Simulation summary

| formula | space group | system | functional | ionization potential [eV] |
|---|---|---|---|---|
| Na3SbS4 | I-43m, cubic | (001) slab, film 17.8 angstroms in thickness | LAK | 6.62 |